First-principles data

We ran HSE06 on rhombohedral RuRh4(10-11) surface (R-3m, rhombohedral) (thickness t = 9.2 Å) and found that its electron work function is 4.8 eV.
When a two-dimensional (2D) nanosheet of β-CuI (P-3m1, trigonal) (2L) is calculated with rVV10, the conduction-band effective mass is 0.27 m0.
We ran HSEsol on monoclinic Hf3N4(001) surface (C2/m, monoclinic) (thickness t = 10.8 Å) and found that its calculated energy band gap is 2.6 eV. Experimentally, bulk Hf3N4 (cubic (c-Hf3N4), I-43d) has a band gap of 1.8 eV.
When the point defect As_N (site 2 of 4) in rhombohedral In2AlN3 (R3, rhombohedral) (1-in-24 replacement) is calculated with PET-OMat-S (machine-learned potential), the substitutional energy is 2.7 eV.
We ran r²SCAN on the point defect Sb_Te in tetragonal Ra2TeF2 (I4/mmm, tetragonal) (1-in-5 replacement) (remark: doubtful: the cell's symmetry or starting geometry may have kept it from a lower structure) and found that its ⟨dNN⟩ (dopant site, 20-fold coordination) is 4.133 angstrom.
We ran SevenNet-l3i5 (machine-learned potential) on cubic TiNbVSn (F-43m, cubic) (remark: without LO-TO splitting) and found that its highest-frequency Γ mode without LO–TO splitting is 233 1/cm.
When orthorhombic Sc2CuAuGa2 (Pmc21, orthorhombic) is calculated with PET-MAD-S 1.6 (machine-learned potential), the isotropic aggregate VS is 2.477 km s⁻¹ and the Debye temperature derived from elastic moduli is 317.6 K.
When orthorhombic La4PtPd3 (Pmm2, orthorhombic) is calculated with r²SCAN, the lattice parameter along the a axis is 3.979 angstrom, the unit-cell edge length b is 4.602 angstrom and the lattice constant c is 11.15 angstrom.
When Zn substituting for Cu in Y2AuCuSi2 (P-6m2) (1 in 4) is calculated with HSE06, the substitutional energy is 0.2 eV.
We ran PBEsol on tetragonal Hf3Ru2Ir(101) surface (P4/mmm, tetragonal) (thickness t = 9.2 Å) and found that its density of electronic states g(E) within roughly 0.2 eV on either side of the Fermi level is 0.615 states/eV per atom.
We ran r²SCAN on tetragonal Zr4NO(110) surface (I41md, tetragonal) (thickness t = 8.0 Å) and found that its electron work function is 3.5 eV.
When orthorhombic Nb2W2Mo(110) surface (Fmm2, orthorhombic) (thickness t = 9.1 Å) is calculated with vdW-DF3-opt2, the density of electronic states g(E) within roughly 0.2 eV on either side of the Fermi level is 0.840 states/eV per atom.